Calculated properties

Q: What does r²SCAN give for Ca3Ni2Sn7 in Cmmm?
A: The average Bader charge of Ca is 1.38 e, the average Bader charge of Ni is -0.61 e and the average Bader charge of Sn is -0.42 e.

Task: estimate the r²SCAN+rVV10 result for Na2LaInI6 in R3.
Answer: average Bader charge of Na 0.87 e, average Bader charge of La 1.89 e, average Bader charge of In 0.67 e and average Bader charge of I -0.72 e

Task: estimate the r²SCAN result for Sr5W3O14 in Cc.
Answer: average Bader charge of Sr 1.64 e, average Bader charge of W 3.15 e and average Bader charge of O -1.26 e

Task: estimate the r²SCAN result for Ba5Ru2O9(O2) in C2/c.
Answer: average Bader charge of Ba 1.60 e, average Bader charge of Ru 2.02 e and average Bader charge of O -1.09 e

Q: What does r²SCAN+rVV10 give for K3Ag3Ta2S8 in C2/c?
A: The average Bader charge of K is 0.85 e, the average Bader charge of Ag is 0.34 e, the average Bader charge of Ta is 1.99 e and the average Bader charge of S is -0.94 e.

Task: estimate the r²SCAN result for barium metaniobate (BaNb2O6) in P4/m.
Answer: average Bader charge of Ba 1.65 e, average Bader charge of Nb 2.91 e and average Bader charge of O -1.24 e

Q: What does r²SCAN+rVV10 give for Ba3AlO in Pm-3m?
A: The average Bader charge of Ba is 1.12 e, the average Bader charge of Al is -1.87 e and the average Bader charge of O is -1.49 e.

Q: What does r²SCAN give for Ir3PtB3 in R-3?
A: The average Bader charge of Ir is -0.34 e, the average Bader charge of Pt is -0.18 e and the average Bader charge of B is 0.40 e.

Task: estimate the r²SCAN result for Hf3ZnC2 in P6_3/mmc.
Answer: average Bader charge of Hf 1.80 e, average Bader charge of Zn -1.05 e and average Bader charge of C -2.18 e

Q: What does r²SCAN+rVV10 give for Ba2RuIrSi2 in P-4m2?
A: The average Bader charge of Ba is 1.04 e, the average Bader charge of Ru is -0.88 e, the average Bader charge of Ir is -1.73 e and the average Bader charge of Si is 0.27 e.

Q: What does r²SCAN give for Sc3MoRu4 in R-3m?
A: The average Bader charge of Sc is 1.51 e, the average Bader charge of Mo is 0.61 e and the average Bader charge of Ru is -1.28 e.

Task: estimate the r²SCAN result for Li8RhO6 in R-3.
Answer: average Bader charge of Li 0.88 e, average Bader charge of Rh 1.52 e and average Bader charge of O -1.42 e

Q: What does r²SCAN+rVV10 give for CaCe2Te4 in I-42d?
A: The average Bader charge of Ca is 1.47 e, the average Bader charge of Ce is 1.67 e and the average Bader charge of Te is -1.20 e.

Task: estimate the r²SCAN result for hafnium diantimonide (HfSb2) in Pnnm.
Answer: average Bader charge of Hf 1.46 e and average Bader charge of Sb -0.73 e

Q: What does r²SCAN+U give for FeGaF5 in C2/m?
A: The average Bader charge of Fe is 1.63 e, the average Bader charge of Ga is 2.24 e and the average Bader charge of F is -0.77 e.

Q: What does r²SCAN give for MgPd6Au2 in P4_2/mnm?
A: The average Bader charge of Mg is 1.64 e, the average Bader charge of Pd is -0.14 e and the average Bader charge of Au is -0.41 e.

Q: What does r²SCAN give for ScCoBN in P4/nmm?
A: The average Bader charge of Sc is 1.85 e, the average Bader charge of Co is -0.19 e, the average Bader charge of B is 0.40 e and the average Bader charge of N is -2.06 e.

Q: What does r²SCAN give for Ta3Ru in P4/mmm?
A: The average Bader charge of Ta is 0.42 e and the average Bader charge of Ru is -1.25 e.

Task: estimate the r²SCAN result for GaCr2Se4 in Fd-3m.
Answer: average Bader charge of Ga 0.99 e, average Bader charge of Cr 1.22 e and average Bader charge of Se -0.86 e

Q: What does r²SCAN give for MgNbRhZn in F-43m?
A: The average Bader charge of Mg is 1.59 e, the average Bader charge of Nb is 0.92 e, the average Bader charge of Rh is -1.90 e and the average Bader charge of Zn is -0.60 e.

Q: What does r²SCAN give for Na5Pr4Ge4O16F in I-4?
A: The average Bader charge of Na is 0.89 e, the average Bader charge of Pr is 2.27 e, the average Bader charge of Ge is 2.39 e, the average Bader charge of O is -1.39 e and the average Bader charge of F is -0.85 e.

Task: estimate the r²SCAN result for La3Ru2In3 in C2/m.
Answer: average Bader charge of La 1.22 e, average Bader charge of Ru -1.06 e and average Bader charge of In -0.52 e

Q: What does r²SCAN give for CaPd2P2 in P4/mmm?
A: The average Bader charge of Ca is 1.45 e, the average Bader charge of Pd is -0.22 e and the average Bader charge of P is -0.51 e.

Task: estimate the r²SCAN+rVV10 result for C12H16MoO6S4 in P-1.
Answer: average Bader charge of Mo 1.45 e, average Bader charge of H 0.11 e, average Bader charge of C -0.06 e, average Bader charge of O -1.31 e and average Bader charge of S 1.35 e

Task: estimate the r²SCAN result for Au2InSn in Pmmn.
Answer: average Bader charge of Au -0.72 e, average Bader charge of In 0.75 e and average Bader charge of Sn 0.69 e

Q: What does r²SCAN+U give for AgBiFe2O6(O2) in P1?
A: The average Bader charge of Ag is 1.15 e, the average Bader charge of Bi is 2.06 e, the average Bader charge of Fe is 1.92 e and the average Bader charge of O is -0.88 e.

Task: estimate the r²SCAN result for TlAs3O8 in P-3.
Answer: average Bader charge of Tl 0.86 e, average Bader charge of As 2.89 e and average Bader charge of O -1.19 e

Q: What does r²SCAN+U give for SrFe4Am3O12 in Pm?
A: The average Bader charge of Sr is 1.61 e, the average Bader charge of Fe is 1.89 e, the average Bader charge of Am is 2.19 e and the average Bader charge of O is -1.31 e.

Q: What does r²SCAN give for HfTa2AlC2 in P6_3/mmc?
A: The average Bader charge of Hf is 1.94 e, the average Bader charge of Ta is 1.10 e, the average Bader charge of Al is -0.13 e and the average Bader charge of C is -2.01 e.

Q: What does r²SCAN give for Na3WO4Cl in P4/nmm?
A: The average Bader charge of Na is 0.89 e, the average Bader charge of W is 2.92 e, the average Bader charge of O is -1.18 e and the average Bader charge of Cl is -0.86 e.

Task: estimate the r²SCAN result for CNTSe (Cu2NiSnSe4) in C2.
Answer: average Bader charge of Cu 0.43 e, average Bader charge of Ni 0.58 e, average Bader charge of Sn 1.18 e and average Bader charge of Se -0.66 e

Task: estimate the r²SCAN result for La8CoNiRh2 in Cmmm.
Answer: average Bader charge of La 0.95 e, average Bader charge of Co -1.82 e, average Bader charge of Ni -1.77 e and average Bader charge of Rh -2.02 e